Computed values

Formula  Symmetry  Case  Functional  Result
B<sub>2</sub>SbAs  Cm  +3% [100] uniaxial strain, lateral dimensions fixed  GW (G₀W₀@r2SCAN)  theoretical band gap E<sub>g</sub> 1.20 eV
infinite-layer CuSrO<sub>2</sub>  -  pressure: 8 GPa  PBEsol+DMFT  largest screened d-shell local moment in the paramagnetic phase 0.174 μ_B; largest instantaneous d-shell moment m<sub>inst</sub> 0.760 μ_B; effective mass enhancement 1.673
C<sub>20</sub>H<sub>18</sub>  C2  (001) in-plane biaxial strain of +2.4%  B1WC  theoretical min. direct gap 4.247 eV
Sn<sub>3</sub>Si<sub>5</sub>C<sub>6</sub>Ge<sub>2</sub>  P3m1  (0001) in-plane biaxial strain of +1.6%  r2SCAN+rVV10  density of states within about 0.4 eV of the Fermi energy 0.101 states/eV per atom; elastic strain energy 7.009 meV/atom; mean in-plane stress (negative in compression) 4.740 GPa